{"compound": "R8 germanium", "system": "substitutional As atom (site 2 of 2), 1 in 32", "method": "vdW-DF-C09", "remark": "doubtful: it includes the strain energy of another functional's geometry", "substitution energy [eV]": 0.19}
{"compound": "CaC2-type yttrium dicarbide", "system": "Zr-for-Y substitution, 1 in 8", "method": "MACE-MPA-0 (machine-learned potential)", "substitution energy [eV]": 0.54}
{"compound": "Ga3PAs2", "space_group": "#156", "system": "N-for-P substitution, 1 in 4", "method": "PET-OMat-S+D3(BJ) (machine-learned potential)", "substitution energy [eV]": 1.04}
{"compound": "Zr3O", "space_group": "#182", "system": "vanadium-for-Zr substitution, 1 in 18", "method": "PET-OMAD-S (machine-learned potential)", "substitution energy [eV]": 1.26}